{"formula": "RuF5(ads) → RuF4(ads) + F(ads) on Al-terminated RuAl(100) at an F precoverage of 11.2 nm⁻²", "case": "1.07 nm² cell", "xc": "RPBE//rev-vdW-DF2", "remark": "the surface itself rearranges; the layer rearranges into a higher form than its reference, and a lower one may exist", "ETS − EIS, with the adsorbed reactant as initial state [eV]": 0.69, "activation energy of the reverse reaction from the separately adsorbed products [eV]": 1.73, "difference in gas-referenced transition-state energy between the covered and clean surfaces (covered − clean) [eV]": 5.04}
{"formula": "CH3CH(CH3)OH(a) → CH3C(CH3)OH(a) + H(a) on Ir(111) precovered with 1.9 hexafluoroacetylacetonato ligands/nm²", "case": "1.61 nm² cell, hfac: hexafluoroacetylacetonate", "xc": "r²SCAN+rVV10//rev-vdW-DF2", "remark": "the same calculation in rev-vdW-DF2 missed its lab check on clean surfaces' barriers; the barrier may be too low, as DFT didn't follow the whole path", "ETS − EIS, with the adsorbed reactant as initial state [eV]": 0.77}
{"formula": "elementary step Ru(acac)3* → Ru(CH3C(O)CHC(CH2)O)(acac)2* + H* on Ru(0001) with 5.7 CO nm⁻² preadsorbed", "case": "1.59 nm² cell, acac: acetylacetonate", "xc": "optB88-vdW//rev-vdW-DF2", "remark": "the same calculation in rev-vdW-DF2 missed its lab check on clean surfaces' barriers", "ETS − EIS, with the adsorbed reactant as initial state [eV]": 0.34, "difference in gas-referenced transition-state energy between the covered and clean surfaces (covered − clean) [eV]": 0.24}
{"formula": "reaction Al(N(CH3)2)2Cl* → Al(N(CH3)2)2* + Cl* on Al/Cu-terminated θ-CuAl2(101)", "xc": "r²SCAN+rVV10//rev-vdW-DF2", "remark": "the same calculation in rev-vdW-DF2 missed its lab check", "ETS − EIS, with the adsorbed reactant as initial state [eV]": 0.70, "Ea,app (from the gas-phase reactant) [eV]": -2.10}
{"formula": "cyclo[C(CH3)CH2CH2CH2CH2]* → cyclo[C(CH3)CH2CH2CH2CH]* + H* on the Al-terminated D0_23-ZrAl3(110) surface", "xc": "RPBE//rev-vdW-DF2", "ETS − EIS, with the adsorbed reactant as initial state [eV]": 1.13}
{"formula": "loss of one H atom from adsorbed CH3CH2I to the Mo(110) surface, leaving CH2CH2I* and H*, at a C6H6 precoverage of 1.7 per nm²", "case": "1.75 nm² cell", "xc": "r²SCAN+rVV10//rev-vdW-DF2", "remark": "the same calculation in rev-vdW-DF2 missed its lab check on clean surfaces' barriers; the saddle is mainly another motion than the bond's breaking; a reactant or product has no intact minimum; further bonds break past the saddle; the top lies below the separated reactants or products", "ETS − EIS, with the adsorbed reactant as initial state [eV]": -0.02}
{"formula": "the reaction Rh(MeCp)(chd)* → Rh(chd)* + (MeCp)* on Rh(111) precovered with 7.6 O per nm²", "case": "1.57 nm² cell, chd: 1,3-cyclohexadiene", "xc": "rev-vdW-DF2", "remark": "this method missed its lab check on clean surfaces' barriers; includes a transfer of charge that depends on the cell, and is probably overstated; the layer has a lower arrangement that the search missed; the search may have missed a lower arrangement of the layer", "ETS − EIS, with the adsorbed reactant as initial state [eV]": 1.11}
{"formula": "Ni–Cl bond cleavage in adsorbed NiCl, leaving Ni* and Cl*, on NiAl(100) with Al termination", "xc": "optB88-vdW//rev-vdW-DF2", "remark": "the same calculation in rev-vdW-DF2 missed its lab check", "ETS − EIS, with the adsorbed reactant as initial state [eV]": 0.31}